## AlN, phosphorus replacing nitrogen, charge +1, 1 unpaired electron, no free-carrier scattering, 1e20 defects/cm³
r²SCAN + T-matrix and Boltzmann transport results
remark: this method missed its lab check on dopants that give free carriers; the defect's scattering is probably a little low; leaves out scattering by the defect's spin or reorientation
mean defect scattering rate of 2 THz phonons: 6.8 ns⁻¹
mean defect scattering rate of 3 THz phonons: 57 ns⁻¹
mean defect scattering rate of 4 THz phonons: 380 ns⁻¹
mean defect scattering rate of 6 THz phonons: 250 ns⁻¹
mean defect scattering rate of 8 THz phonons: 160 ns⁻¹
mean defect scattering rate of 12 THz phonons: 140 ns⁻¹

## low-density amorphous InGaZnO₄ (5.24 g/cm³), H atom (of a hydroxyl; nearest O at 0.967 and 2.37 Å; its O has Zn at 1.98 Å (which has 4 O), In at 2.15 Å (5 O), In at 2.31 Å (4 O)) at interstitial H (charge -1; as a hydroxyl; nearest metals Zn at 2.5 Å, In at 2.7 Å, In at 2.7 Å, Zn at 3.1 Å and In at 3.3 Å)
HSE06 on r²SCAN geometries results
remark: such values missed their lab check, which had only other elements; a learned potential made the glass; it may ionize in a larger cell; metals trap two of the electrons, and in HSE06 such forms are almost never as stable as charge +1; includes a lasting rearrangement of the glass
NQCC C_Q for ²H: 0.298 MHz
quadrupole asymmetry parameter η: 0.01

## MoO₂Cl₂(ads) on C₂H₅-precovered Mo(110) with a C₂H₅ areal density of 3.6 × 10^14 cm⁻², 1.12 nm² cell
rev-vdW-DF2 results
remark: this method missed its lab check on clean surfaces; it may split as it lands
surface binding energy of the adsorbate, Eb (negative if bound): -4.48 eV
ΔΔE_ads vs. clean surface (positive = weaker binding): 0.51 eV

## O-precovered Ru(0001) (0.25 ML, hcp sites, 2×2), O atom (bonded to O, and to 2 Ru of the surface) of intact adsorbed O2, coverage 0.99 per nm²
r²SCAN on r²SCAN+rVV10 geometries results
remark: at best metastable, as a reacted form is lower
ground-state Bader charge of O: -0.43 e
Q_Bader of O (final state, incl. core-hole charge): -0.35 e
core-hole-induced increase in the adsorbate's Bader electron count (overestimates CT): 0.85

## 4H-CSi, hydrogen–chlorine defect pair (Hᵢ–Cl_C), 4H polytype, charge +1, spin 1/2, on the quasi-cubic site of C, about C1 symmetry, nucleus: Cl with 4 Si at 2.21 to 2.51 Å, part of the defect, 2.51 Å from the atom with the most spin
HSE06 results
remark: the sign means little, as η is near 1
quadrupolar coupling constant CQ of chlorine-35: 15.9 MHz
η: 0.95

## reaction Sc(cyclo[CCHCHCHCH])* → Sc* + cyclo[CCHCHCHCH]* on Al/Sc-terminated Al3Sc(111) precovered with 10.3 N per nm², 1.16 nm² cell
harmonic transition-state theory on RPBE//rev-vdW-DF2 results
remark: the surface itself rearranges; the barrier may be far too high, as the path may not begin at the reactant's lowest pose; the saddle has no imaginary mode on a rigid slab; the layer rearranges into a higher form than its reference, and a lower one may exist; may include a further rebuilding of the surface
log10 of the reverse rate constant in s⁻¹ at 300 °C, per site at unit coverages: 5.9

## In-doped SiGe (F-43m, 8.7×10²⁰ cm⁻³, 3.7% of Si sites substituted), ordered alloy, periodic array of neutral dopants, at the undoped r2SCAN lattice, no spin-orbit coupling
LAK on r²SCAN geometries results
remark: not checked against measurements
L-valley energy relative to the conduction band minimum in the undoped host: 0.451 eV
L-valley energy shift with respect to the CB edge due to doping: 0.004 eV

## hydroxylated α-Al2O3(0001), with 15.3 bridging OH per nm², reaction O-Hf(NEtMe)3* + H2O → O-Hf(NEtMe)2(OH)* + HNEtMe (co-reactant's ligand exchange; following O-H* + Hf(NEtMe)4 → O-Hf(NEtMe)3* + HNEtMe; the grafted Hf is bonded to one O and two OH of the surface), 1.37 nm² cell
r²SCAN+rVV10 results
r(Hf-O), bond formed, in the product geometry: 2.01 Å
r(H-O), bond formed, in the product geometry: 0.98 Å

## aqueous ligand substitution [Ga(H₂O)₆]³⁺ + C₂H₆O₂ → [Ga(C₂H₆O₂)(H₂O)₄]³⁺ + 2 H₂O, ligand, in any protonation state: ethylene glycol
r²SCAN-D4/SMD//B3LYP-D4 with 12 explicit outer waters results
remark: the same calculation in ωB97M-V/SMD missed its lab check; the method's mean absolute error on like measurements is 1.9 log units
log10 of the association constant at 25 °C: -0.2

## hexagonal Nb₃PbS₆ [P6₃/mcm], r2SCAN structure
PBEsol + Boltzmann transport with a constant mean free path results
remark: not checked against measurements
orbital magnetoresistance with the field perpendicular to the current (three-axis average, field × mean free path = 100 T nm): 1.1 %
orbital magnetoresistance with the field perpendicular to the current (three-axis average, field × mean free path = 1000 T nm): 32 %
three-axis-averaged longitudinal orbital magnetoresistance at Bλ = 100 T·nm: 0.21 %
three-axis-averaged longitudinal orbital magnetoresistance at Bλ = 1000 T·nm: 1.2 %

## rutile GeO2 [P42/mnm], vacancy on Ge's site, charge -4, no free-carrier scattering, 1e20 defects/cm³, averaged over directions
HSE06 (partly with r²SCAN force constants) + T-matrix and Boltzmann transport results
remark: the same calculation in r2SCAN missed its lab check on dopants that give free carriers; the defect's scattering is probably a little low; the change in the bonds probably reaches beyond the atoms calculated; a lower structure may have been missed; this charge state may not be the stable one
lattice thermal conductivity (T = 300 K, boundary mean free path Λb = 20 nm): 11.3 W/m·K
lattice thermal conductivity (T = 300 K, boundary mean free path Λb = 100 nm): 18.0 W/m·K
lattice thermal conductivity (T = 300 K, boundary mean free path Λb = 1000 nm): 26.7 W/m·K

## β-phase Si₃N₄(0001) with mixed surface termination, 6.0 NH₂ plus 6.0 NH per nm², etch step (*N)2(*NH)SiF + CH2F2(g) → (*N)2SiF2 + *NH(CH2F) (CH2F2 breaking the Si-N back bond (to *NH)), 1.50 nm² cell
transition-state theory on ωB97M-V//r²SCAN+rVV10 results
remark: r2SCAN+rVV10 missed its lab check on barriers
log10 of the rate per vacant site in s⁻¹ for barrier crossing from the gas phase, 1 Torr and 25 °C: -64.5
log10 of the rate per vacant site in s⁻¹ for barrier crossing from the gas phase, 1 Torr and 250 °C: -36.7
log10 of the rate per vacant site in s⁻¹ for barrier crossing from the gas phase, 1 Torr and 600 °C: -21.6
log10 of the unimolecular rate constant in s⁻¹ at 25 °C, adsorbed state to transition state: -58.4
log10 of the unimolecular rate constant in s⁻¹ at 250 °C, adsorbed state to transition state: -29.0
log10 of the unimolecular rate constant in s⁻¹ at 600 °C, adsorbed state to transition state: -13.3

## reaction CH₃C(O)OOH + [SiH(OH)(BH₃)(SiH₃)]⁻ → CH₃COOH + [Si(OH)₂(BH₃)(SiH₃)]⁻ in aqueous solution, undissociated molecules at 1 mol/L in pure water, no explicit solvent
r²SCAN-D4/SMD//B3LYP-D4 results
remark: checked against only a few measurements
reaction free energy at 25 °C: -421.8 kJ mol⁻¹

## gas-phase reaction Pt(CH3)3Cp → Pt(CH3)2 + cyclo[CH(CH3)CHCHCHCH]
transition-state theory on ωB97M(2)//PBE0-D3(BJ) with Lindemann falloff results
remark: the same calculation in ωB97M-V missed its lab check on main-group rates
log10 k(T, p) in s⁻¹ for T = 300 °C, p = 100 Pa, bath gas N₂: -5.5

## reaction WSCl₃(g) + e⁻ → WSCl₂⁺(g) + Cl(g) + 2e⁻
r²SCAN-D4//ωB97X-D3(BJ) results
remark: not checked against measurements
thermochemical onset at 0 K: 12.12 eV

## baddeleyite (O₂Zr), antimony replacing zirconium, charge +1, no free-carrier scattering, averaged over directions
r²SCAN + T-matrix and Boltzmann transport results
remark: this method missed its lab check on dopants that give free carriers; the defect's scattering is probably a little low; the host's anharmonic force constants fit less well than usual
defect concentration at which κ_latt(300 K) is 10% below its defect-free value: 4.5e+19 per cm³
defect concentration at which κ_latt(300 K) is 50% below its defect-free value: 8.1e+20 per cm³

## gaseous SbOCl2, name: dichlorooxoantimony
B2GP-PLYP-D3(BJ)//ωB97X-D3(BJ) results
remark: not checked against measurements
IP_vert: 10.64 eV
first adiabatic ionization energy (cation relaxes to a rearranged structure): 9.28 eV
vertical electron affinity: 3.74 eV
electron affinity (adiabatic): 4.21 eV
VDE of the anion: 4.61 eV

## a-In-Zn-O (cation ratio In:Zn = 5:1), O atom (bonded to 3 In and 1 Zn at 1.97 to 2.29 Å), defect-free, quenched sample 2
LAK on r²SCAN geometries results
remark: such values missed their lab check; a learned potential made the glass
nuclear quadrupole coupling constant C_Q of ¹⁷O: 1.85 MHz

## amorphous Ga-Zn oxide (Ga:Zn = 1:5), Zn atom (neighbours O at 1.93, 2.06 and 2.10 Å; nearest metal Zn at 2.90 Å; 1.84 Å from the defect) with the most spin in its sphere at an O vacancy (charge +1; the missing O was bonded to 4 Zn; nearest metals Zn at 1.8 Å, Zn at 2.3 Å, Zn at 2.5 Å, Zn at 2.7 Å and Zn at 3.1 Å)
r2SCAN results
remark: not checked against measurements; a learned potential made the glass; it may ionize in a larger cell; the isotropic part lacks core polarization; this form is never the stable one in HSE06
⁶⁷Zn isotropic hyperfine parameter A_iso: 541 MHz
principal ⁶⁷Zn hyperfine coupling constant of smallest magnitude: 531 MHz
principal value of A(⁶⁷Zn) with the second-largest magnitude: 532 MHz
principal ⁶⁷Zn HFCC (largest in magnitude): 559 MHz

## clean Ti-terminated TiN(111) surface with an adsorbed Ir_5 cluster, lowest flat-lying form
PBEsol results
remark: includes a change of the slab's own moment; the slab's magnetism may be an artefact
min. d(Ir–Ir), intracluster: 2.87 Å
shortest distance to a surface Ti atom: 2.36 Å
sum of the Bader charges of the cluster atoms: -5.14 e
sum of the Hirshfeld spin moments of the cluster atoms: 0.0 μB
energy to detach the cluster from the support with its shape held frozen (positive if bound): 33.53 eV

## a-Ga-Zn-O (cation ratio Ga:Zn = 5:1), Ga atom (neighbours O at 1.88, 1.88, 1.92, 1.93 and 2.14 Å; nearest metal Ga at 2.85 Å; 4.86 Å from the defect) at an O vacancy (charge +1; the missing O was bonded to 3 Ga; nearest metals Ga at 1.6 Å, Ga at 2.3 Å, Ga at 2.5 Å, Ga at 2.9 Å and Ga at 3.3 Å)
r2SCAN results
remark: a learned potential made the glass; it may ionize in a larger cell; this form is never the stable one in HSE06
s-like net spin within the atom's PAW radius: 0.004 electrons
p contribution to the atom's net spin in its projector augmented-wave (PAW) sphere: 0.001 electrons
local d spin magnetization in the PAW sphere: 0.001 electrons

## amorphous In-Ga oxide (In:Ga = 1:1), In atom (bonded to 5 O; 3.52 Å from the defect) at an O vacancy (charge +2; the missing O was bonded to 1 In and 3 Ga; nearest metals In at 2.0 Å, Ga at 2.3 Å, Ga at 2.5 Å, Ga at 2.6 Å and Ga at 2.9 Å)
r2SCAN results
remark: such values missed their lab check, which had only other elements; a learned potential made the glass
¹¹⁵In nuclear quadrupole coupling constant (C_Q): -262 MHz
quadrupole asymmetry parameter η: 0.03

## 2D SnS (monolayer, SnS prototype), at -1% biaxial strain, uniform polarization reversal at fixed lattice, s is the path length over all atoms
r²SCAN+rVV10 results
remark: not checked against measurements
polar cation displacement in the armchair direction at s = 0.13 Å: 0.31 Å
polar cation displacement in the armchair direction at s = 0.27 Å: 0.21 Å
polar cation displacement in the armchair direction at s = 0.41 Å: 0.11 Å
polar cation displacement in the armchair direction at s = 0.54 Å: 0.04 Å
polar cation displacement in the armchair direction at s = 0.68 Å: 0.00 Å

## amorphous SiO₂ film surface with an areal OH density of 4.1/nm², reaction O-H* + Hf(OiPr)4 → O-Hf(OiPr)3* + iPrOH (Hf(OiPr)4 = tetraisopropoxohafnium) at a full inhibitor layer of bis(dimethylamino)dimethylsilane (bound by SiMe2(NMe2)2 + H* → SiC4H12N* + C2H7N; 2.1 per nm²), less one molecule per cell,, 1.45 nm² cell, gas at 10 Pa
transition-state theory on r²SCAN+rVV10 results
remark: not checked against measurements; an unconfirmed saddle; one patch of a glass that a learned potential made; the reference layer relaxed to a lower form; the slab has a lower form; with estimated vibrations
decadic logarithm of the reverse reaction rate constant, k in s⁻¹, at 250 °C: 6.0
log10 of the reaction probability per surface collision at 250 °C: -0.1